DFT-r2SCAN run on tetragonal WAl₂O₆ (#136), 4f core orbital of tungsten, reference: tungsten, in space group 229 finished: core-level binding energy referenced to the VBM = 33.92 eV, core-level binding energy shift = 2.52 eV, initial-state contribution to the core-level shift = 1.08 eV, core-level shift due to final-state effects = 1.44 eV
DFT-r2SCAN run on GaAl3As4 (P-43m) finished: isotropic average of the static dielectric tensor = 10.9, average polar optical phonon energy ħω_po = 44 meV, mean phonon energy = 28 meV
DFT-r2SCAN run on monoclinic Y₂O₄ (#12) finished: u_rms(Y) along a at 298 K = 0.069 angstrom, u_rms(Y) along b at 298 K = 0.063 angstrom, rms displacement of Y along c at 298 K = 0.063 angstrom, u_rms(O) along a at 298 K = 0.077 angstrom, u_rms(O) along b at 298 K = 0.078 angstrom, rms displacement of O along c at 298 K = 0.078 angstrom
r2SCAN + spin-orbit coupling run on α-AgGaO2 (R-3m) (remark: The undoped crystal's own electrons and holes change the coefficient by 10 μV/K or more up to 10¹⁸ per cm³ at 900 K, and the second set's often at heavier doping and lower temperature too. Those values hang on the gap, and on giving electrons and holes the same relaxation time. r2SCAN usually makes a gap too narrow. HSE06 gives these bands a gap of 2.01 eV) finished: intrinsic thermopower at 600 K = -407 uV/K, intrinsic thermopower at 900 K = -267 uV/K
r2SCAN + spin-orbit coupling run on RbH2PO4·H2O (P21/c), holes (remark: The holes are so heavy that they may hop rather than move in bands, which the calculation assumes) finished: peak thermoelectric power factor per relaxation time at 300 K = 2.1 ×10¹⁰ W/(m K² s), peak thermoelectric power factor per relaxation time at 600 K = 2.3 ×10¹⁰ W/(m K² s), peak thermoelectric power factor per relaxation time at 900 K = 2.7 ×10¹⁰ W/(m K² s)
DFT-r2SCAN run on orthorhombic GaRh₂La₂ (#64) finished: electrical resistivity at 300 K = 160 μΩ-cm
r2SCAN+rVV10 and r2SCAN run on trigonal BiMg₂CaP (#156) (remark: signs depend on the cell's orientation) finished: e15 = -0.10 C/m², e22 = 0.09 C/m², e31 = -0.05 C/m², e33 = -0.01 C/m²
PBEsol + spin-orbit coupling run on half-Heusler BiNiZr finished: Drude plasma frequency = 4.0 eV, Fermi velocity v_F (rms) = 0.43 ×10⁶ m/s, ω_log = 11 meV, α²F(ω)/ω-weighted RMS phonon energy = 14 meV, electron-phonon coupling constant λ times mean square phonon energy = 110 meV², phonon energy at which the cumulative electron-phonon coupling λ(ω) reaches half its total = 11 meV
HSE06 + spin-orbit coupling run on triclinic GaSe₂ (#1), n-type carriers finished: thermopower at 900 K for a doping level of 1e+18 cm⁻³ = -652 uV/K, thermopower at 900 K for a doping level of 1e+19 cm⁻³ = -456 uV/K, thermopower at 900 K for a doping level of 1e+20 cm⁻³ = -268 uV/K, thermopower at 900 K for a doping level of 1e+21 cm⁻³ = -118 uV/K
HSE06 + spin-orbit coupling run on monoclinic Zn₃Te₂Se (#9), p-type conduction finished: thermopower at 600 K for a doping level of 1e+18 cm⁻³ = 564 uV/K, thermopower at 600 K for a doping level of 1e+19 cm⁻³ = 368 uV/K, thermopower at 600 K for a doping level of 1e+20 cm⁻³ = 186 uV/K, thermopower at 600 K for a doping level of 1e+21 cm⁻³ = 62 uV/K
r2SCAN+rVV10 run on rock-salt SrTe finished: 1D u_rms(Sr) at 298 K = 0.110 angstrom, 1D u_rms(Te) at 298 K = 0.105 angstrom
DFT-r2SCAN run on GeIrSe (P21) finished: c_v at 298 K = 0.202 J/(g K)
DFT-r2SCAN run on tetragonal Cu₂YLaO₂Se₂ (#99) (remark: signs depend on the cell's orientation) finished: ionic contribution to the clamped EO tensor element r33 = -1.06 pm/V, ionic contribution to the clamped EO tensor element r13 = 0.65 pm/V, ionic contribution to the clamped EO tensor element r51 = -0.93 pm/V
r2SCAN+rVV10 run on orthorhombic Ga₂CaTe₄ (#66), 600 K finished: a-axis lattice thermal conductivity = 1.2 W/(m K), b-axis lattice thermal conductivity = 0.57 W/(m K), lattice thermal conductivity along the c axis = 0.58 W/(m K)
HSE06 + spin-orbit coupling run on anti-bixbyite Zn₃N₂, p-type conduction finished: peak thermoelectric power factor per relaxation time at 300 K = 20 ×10¹⁰ W/(m K² s), peak thermoelectric power factor per relaxation time at 600 K = 50 ×10¹⁰ W/(m K² s), peak thermoelectric power factor per relaxation time at 900 K = 76 ×10¹⁰ W/(m K² s)
DFT-r2SCAN run on tetragonal AlZn₂CuS₄ (#121) finished: rms displacement of S along c at 298 K = 0.088 angstrom, r.m.s. amplitude of thermal vibration of S transverse to the c-axis at T = 298 K = 0.088 angstrom